Crystal; Symmetry; Case; Functional; Remark; Valence band maximum below the vacuum level [eV]
SnAg2STe2; Cmc2_1, No. 36; (100) face, thickness t = 13.2 Å; TASK; -; 5.07
MgO2; Pa-3; (110) surface, 3.4 Å film; DFT-r2SCAN; -; 6.22
Ti2GeO6; P4_2/mnm, No. 136; (001) face, thickness t = 4.4 Å; DFT-HSE06; -; 6.03
SbAt3; R-3; sheet, 3 layers; DFT (LDA); -; 5.66
MgZn2P2; P-3m1; (11-20) surface, 5.9 Å film; DFT-r2SCAN; -; 5.09
Co2CuSrF8; Cmmm, No. 65; (010) face, thickness t = 3.6 Å; DFT-HSE06; -; 6.42
MoSeTe; Pnnm, No. 58; sheet, 3-layer stack; rVV10; -; 4.97
InLiI4O12; -; germanium substituting for iodine (Ge_I) (site 2 of 2) in a sheet, 1/8 substitution; DFT-HSE06; doubtful; 7.89
GaCuSr2O3S; P4/nmm, No. 129; (100) face, thickness t = 7.7 Å; DFT-PBEsol; -; 3.49
BaMgBiF; P4/nmm; (100) surface, 13.9 Å film; DFT-HSE06; -; 3.51
TlRbS; C2/m, No. 12; (110) face, thickness t = 12.6 Å; DFT-r2SCAN; -; 3.80
InZnCsP2; C2/m, No. 12; (010) face, thickness t = 6.2 Å; DFT-PBEsol; -; 3.74
CuAlSSe; Cc; (010) surface, 11.5 Å film; HLE16; -; 7.07
ordered Cd0.4Zn0.6Se; R3m, No. 160; (11-20) face, thickness t = 4.1 Å; DFT-PBEsol; -; 5.79
MgTl2SiSe4; I-42m; (100) surface, 11.9 Å film; DFT-r2SCAN; -; 5.99
BaTiO3; C2/c; (110) surface, 15.1 Å film; DFT (LDA); -; 5.23